{"compound": "LiCdPO4", "space_group": "Pna21", "method": "r2SCAN meta-GGA", "P a-axis RMS displacement at 298 K [angstrom]": 0.079, "square root of the b-axis mean-square displacement of P at 298 K [angstrom]": 0.075, "√⟨u_c²⟩ of P at 298 K [angstrom]": 0.080, "O a-axis RMS displacement at 298 K [angstrom]": 0.101, "square root of the b-axis mean-square displacement of O at 298 K [angstrom]": 0.094, "√⟨u_c²⟩ of O at 298 K [angstrom]": 0.103}